Calculated properties

Calculations on the reactant complex of the gas-phase ligand exchange MoHCp(CO)3 + Al(CH3)3 → Mo(CH3)Cp(CO)3 + AlH(CH3)2 (2S+1 = 1) with ωB97X-D3(BJ) yield a Al-H distance (bond that the reaction forms) of 1.92 Å and a Al-H Mayer bond order (bond that the reaction forms) of 0.15.
Calculations on the gas-phase ligand-exchange reaction RhH2F4 + AlH3 → RhH3F3 + AlH2F with ωB97X-D3(BJ) yield a Al-H distance (reacting bond in the second reactant) of 1.59 Å, a Al-H Mayer bond order (reacting bond in the second reactant) of 0.95 and a Hirshfeld charge on the Al in the second reactant of 0.49 e.